At the LAK on r2SCAN geometries level, heavily tin-doped β-Ga2O3 (C2/m) with dopants occupying 8.33% of the gallium sites (3.2×10²¹ atoms/cm³) (neutral dopant in a periodic supercell, site coordinated by 6 O, undoped r2SCAN lattice parameters, C_s site symmetry, without SOC) (remark: not checked against measurements) shows a Fermi-surface band velocity as a fraction of the undoped band's, corrected for folding by the dopant superlattice of 0.98, a retained spectral weight (unfolded band, Fermi surface) of 91 %, a proportion of the band's wavefunction weight on Sn sites at E = E_F of 13 % and a projected weight of the undoped band on the atom to be replaced, at the Fermi surface of 4.0 %.

At the HSE06 on r2SCAN geometries level, Bi-doped SiGe (F-43m, 8.7×10²⁰ cm⁻³, 3.7% of Si sites substituted) (non-SOC calculation, ordered alloy host at its undoped r2SCAN lattice constants, periodic neutral impurity array) (remark: not checked against measurements) shows a Fermi-surface band velocity as a fraction of the undoped band's, corrected for folding by the dopant superlattice of 0.98, a retained spectral weight (unfolded band, Fermi surface) of 94 %, a proportion of the band's wavefunction weight on Bi sites at E = E_F of 4.5 % and a projected weight of the undoped band on the atom to be replaced, at the Fermi surface of 1.7 %.

At the LAK on r2SCAN geometries level, Si (Fd-3m) with Bi on 3.12% of the Si sites (1.5×10²¹ cm⁻³) (periodic array of neutral dopants, at the undoped r2SCAN lattice, no spin-orbit coupling) (remark: not checked against measurements) shows a Fermi-surface band velocity as a fraction of the undoped band's, corrected for folding by the dopant superlattice of 1.02, a retained spectral weight (unfolded band, Fermi surface) of 87 %, a proportion of the band's wavefunction weight on Bi sites at E = E_F of 9.4 % and a projected weight of the undoped band on the atom to be replaced, at the Fermi surface of 3.1 %.

At the TASK on r2SCAN+rVV10 geometries level, tantalum-doped 2H-WSe2 (P63/mmc) at a doping level of 3.2×10²⁰ atoms/cm³ (2% W-site substitution) (bulk layered material, ordered neutral dopants, lattice constants fixed at pristine r2SCAN+rVV10 values, SOC neglected) (remark: not checked against measurements) shows a Fermi-surface band velocity as a fraction of the undoped band's, corrected for folding by the dopant superlattice of 0.97, a retained spectral weight (unfolded band, Fermi surface) of 79 %, a proportion of the band's wavefunction weight on Ta sites at E = E_F of 5.3 % and a projected weight of the undoped band on the atom to be replaced, at the Fermi surface of 1.4 %.

At the HSE06 on r2SCAN geometries level, Si3Ge (P-4m2) with Ga on 6.25% of the Ge sites (7.5×10²⁰ cm⁻³) (ordered alloy, periodic array of neutral dopants, at the undoped r2SCAN lattice, no spin-orbit coupling) (remark: not checked against measurements) shows a Fermi-surface band velocity as a fraction of the undoped band's, corrected for folding by the dopant superlattice of 1.01, a retained spectral weight (unfolded band, Fermi surface) of 94 %, a proportion of the band's wavefunction weight on Ga sites at E = E_F of 4.9 % and a projected weight of the undoped band on the atom to be replaced, at the Fermi surface of 2.1 %.

According to HSE06 on r2SCAN geometries, ZnO:Si (P63mc, [Si] = 2.6×10²¹ cm⁻³, 6.25% of Zn sites) (neutral dopants on a regular lattice, r2SCAN cell of the dopant-free crystal, SOC off) (remark: not checked against measurements) has a Fermi-surface band velocity as a fraction of the undoped band's, corrected for folding by the dopant superlattice of 1.01, a retained spectral weight (unfolded band, Fermi surface) of 75 %, a proportion of the band's wavefunction weight on Si sites at E = E_F of 1.9 % and a projected weight of the undoped band on the atom to be replaced, at the Fermi surface of 2.6 %.

At the TASK on r2SCAN geometries level, 4H-SiC (P63mc) with N on 2.78% of the C sites (1.3×10²¹ cm⁻³) (periodic array of neutral dopants, site beside 4 Si (hexagonal), at the undoped r2SCAN lattice, site symmetry 3m, no spin-orbit coupling) (remark: not checked against measurements; another form is close in energy, and other methods may prefer it) shows a Fermi-surface band velocity as a fraction of the undoped band's, corrected for folding by the dopant superlattice of 0.96, a retained spectral weight (unfolded band, Fermi surface) of 94 %, a proportion of the band's wavefunction weight on N sites at E = E_F of 2.3 % and a projected weight of the undoped band on the atom to be replaced, at the Fermi surface of 0.7 %.

According to DFT (r2SCAN), the F-43m phase of SiGe with Pb-for-Si substitution at 6.25% of the Si positions (doping level 1.5×10²¹ cm⁻³) (non-SOC calculation, ordered alloy host at its undoped r2SCAN lattice constants, periodic neutral impurity array) (remark: not checked against measurements) has a CB group velocity divided by that of the pristine host, corrected for supercell folding and taken at the level one electron per impurity atom would reach of 1.01, a fraction of spectral weight remaining in the unfolded conduction band at the one-electron-per-dopant filling level of 94 %, a Pb character of the conduction band at the Fermi level corresponding to one electron per dopant of 4.5 % and a pre-doping CB weight on the replaced atom at E_F for 1 e⁻ per dopant of 3.0 %.